Simulation summary

## hydroxylated monoclinic ZrO2(-111), with 4.5 bridging OH per nm², Zr atom (in C2H7NOZr; bonded to O and N, and to 3 O of the surface) of the adsorbed product of the step (O)2Zr(NMe2)2* + H2O → (O)2Zr(NMe2)(OH)* + HNMe2 (earlier: Zr(NMe2)4 binds at O-H and loses NMe2 as HNMe2, then the grafted group loses NMe2 as HNMe2 to another O-H), coverage 0.75 per nm²
PBEsol ΔSCF on r2SCAN+rVV10 geometries results
remark: its lab check passed, but had no case like this; the product may have lower forms; less sure for a transition metal in a compound
Zr 3d5/2 CLS relative to the substrate component: -0.31 eV